DFT results

| Compound | Case | Method | Remark | Segregation energy from substitutional solution in the MoSi2 bulk (negative when the solute is bound) [eV] |
|---|---|---|---|---|
| B on the Si site at the (112)[1-10] symmetric tilt grain boundary in C11b MoSi2 | solute on a boundary-plane Si site, areal density one per 0.82 nm² | DFT-r2SCAN | not checked against measurements; the solute relaxes over 1 Å off that site | -1.34 |